{"formula": "ordered PtTeSe0.5S0.5", "sg": "No. 6", "xc": "LDA", "remark": "doubtful: it relaxed to a cell whose proportions differ from the given one's by over 8%", "formation energy per atom [eV atom⁻¹]": -0.39}